{"formula": "cubic RuZn3", "sg": "Pm-3m", "xc": "r²SCAN", "formation energy from the elements [eV per atom]": -0.17}
{"formula": "orthorhombic MgTiB4", "sg": "Immm", "xc": "r²SCAN", "formation energy from the elements [eV per atom]": -0.59}
{"formula": "orthorhombic BaSbO2Br", "sg": "Cmcm", "xc": "r²SCAN", "formation energy from the elements [eV per atom]": -2.21}
{"formula": "hexagonal TlNbS2", "sg": "P63/mmc", "xc": "r²SCAN", "formation energy from the elements [eV per atom]": -1.02}